DFT results

Formula; Symmetry; Case; Functional; Result
Ti4CN3; Cmmm; -; DFT (PBE); computed band-gap energy 0.0 eV
ordered RuGe0.25Si0.75; R3; under biaxial strain of -4.5% in the (0001) plane; DFT (PBEsol); mean atomic volume 13 Å³/atom
Al2CTe; R3m; uniaxial strain ∥ [1-100]: -2%; DFT (PBEsol); mean atomic volume 19 Å³/atom
Fe-Co-Pd compound Fe2CoPd; P4/mmm; under biaxial strain of -1.2% in the (001) plane; DFT (PBE); "N(E) within ~0.2 eV of EF 0.773 states/eV per atom; average electron speed at the Fermi level 3.160 10⁵ m/s; spin polarization near EF -61.28 %; largest single-site spin moment (m_max) 2.843 Bohr magnetons; energy difference ΔE with respect to the unstrained lattice 2.228 meV atom⁻¹; avg. in-plane stress (+ = tension) -1.996 GPa"